Simulation summary

Q: What does PET-OMat-S (machine-learned potential) give for In3Ga3Al2P8 (P3m1)?
A: The lowest Γ-point phonon frequency excluding acoustic modes (imaginary reported as negative) is 32.87 cm^-1.

Task: estimate the MACE-MPA-0+D3(BJ) (machine-learned potential) result for SrTiO3 (P4mm).
Answer: lowest Γ-point phonon frequency excluding acoustic modes (imaginary reported as negative) -43.27 cm^-1

Q: What does PBEsol+D3(BJ) give for t-tellurium (+1.6% biaxial strain parallel to (0001))?
A: The lowest Γ-point phonon frequency excluding acoustic modes (imaginary reported as negative) is 81.97 cm^-1.

Q: What does MACE-MPA-0 (machine-learned potential) give for Fe2CoMn (P4/mmm)?
A: The lowest Γ-point phonon frequency excluding acoustic modes (imaginary reported as negative) is 123.5 cm^-1.

Q: What does EAM (force field) give for NiAgCu (P3m1)?
A: The lowest Γ-point phonon frequency excluding acoustic modes (imaginary reported as negative) is 67.23 cm^-1.

Task: estimate the DFT-LDA result for wurtzite indium(III) arsenide.
Answer: lowest Γ-point phonon frequency excluding acoustic modes (imaginary reported as negative) 37.40 cm^-1

Task: estimate the r²SCAN result for MgZnO2 (R3m) (+2.4% biaxial strain parallel to (0001), zero out-of-plane strain).
Answer: lowest Γ-point phonon frequency excluding acoustic modes (imaginary reported as negative) 128.3 cm^-1, relative permittivity εr (electronic contribution, averaged over directions) 3.537, direction-averaged n(0) 1.881 and birefringence Δn (ne − no) -0.043

Q: What does GGA-PBEsol give for In2AlGaN3As (Cm)?
A: The lowest Γ-point phonon frequency excluding acoustic modes (imaginary reported as negative) is 52.26 cm^-1.

Task: estimate the PBE+D3(BJ) result for InGaSe2 (R3m) (+2% biaxial strain in the (0001) plane).
Answer: lowest Γ-point phonon frequency excluding acoustic modes (imaginary reported as negative) 46.28 cm^-1

Q: What does GGA-PBE give for Ge3Si (C2/m)?
A: The lowest Γ-point phonon frequency excluding acoustic modes (imaginary reported as negative) is 83.59 cm^-1.

Q: What does GGA-PBEsol give for B2 MgSc (Pm-3m) ([110] axis strained by +2%, remaining dimensions unchanged)?
A: The lowest Γ-point phonon frequency excluding acoustic modes (imaginary reported as negative) is 249.9 cm^-1.

Q: What does GGA-PBE give for D019 Ti3Ga (P63/mmc)?
A: The lowest Γ-point phonon frequency excluding acoustic modes (imaginary reported as negative) is 133.0 cm^-1.

Q: What does SevenNet-0 (machine-learned potential) give for MgZnS2 (P-4m2)?
A: The lowest Γ-point phonon frequency excluding acoustic modes (imaginary reported as negative) is 111.8 cm^-1.

Task: estimate the rigid-ion Morse (force field) result for 6H-barium titanium oxide ([1-100] axis strained by +2%, remaining dimensions unchanged).
Answer: lowest Γ-point phonon frequency excluding acoustic modes (imaginary reported as negative) 64.87 cm^-1

Q: What does GGA-PBEsol give for TiNbN2 (P-6m2)?
A: The lowest Γ-point phonon frequency excluding acoustic modes (imaginary reported as negative) is 201.9 cm^-1.

Task: estimate the DFT-LDA result for SnSi3C4 (P-43m) (-0.8% uniaxial deformation along [111]).
Answer: lowest Γ-point phonon frequency excluding acoustic modes (imaginary reported as negative) 221.8 cm^-1, relative permittivity εr (electronic contribution, averaged over directions) 7.827 and direction-averaged n(0) 2.798